tetragonal barium molybdate(VI), carriers: electrons by PBEsol, with the gap widened to HSE06's -> high-frequency dielectric constant with the band gap corrected to the HSE06 value 3.2, total (electronic + ionic) dielectric constant with the gap shifted to that of HSE06 10.3
magnesium germanium diarsenide in I-42d, carriers: electrons by PBEsol, with the gap widened to HSE06's -> high-frequency dielectric constant with the band gap corrected to the HSE06 value 9.8, total (electronic + ionic) dielectric constant with the gap shifted to that of HSE06 12.0